Q: What does HSE06-D3(BJ)//r2SCAN+rVV10 give for the reaction O-H* + GeCl4 → O-GeCl3* + HCl on a-HfO₂ (6.7 OH/nm²) (1.19 nm² supercell) (remark: r2SCAN+rVV10 missed its lab check on barriers; a higher saddle may lie on the way; one patch of a glass that a learned potential made; the saddle may be that of another motion)?
A: The activation energy from the adsorbed state is 0.52 eV and the energy of the transition state with respect to the separated reactants is -0.92 eV.